Simulation summary

Within HSE, O-deficient site (V_O) with 2 H added, close to the a-SiO₂/a-InGaZnO₄ interface (5.6 Å into the amorphous SiO2 from interface 1) (remark: one site in one model; the passivant doesn't stay bonded at the defect; binding against interstitial H probably comes from the glass's unlike sites, not an attraction; includes a wider rearrangement of the stack; an unsure charge correction; not checked against measurements) is found to have a binding energy (positive if bound) relative to 2 separate atoms of interstitial H 4.1 Å into the amorphous SiO2 (Fermi level at mid-gap of amorphous InGaZnO4) of 1.55 eV.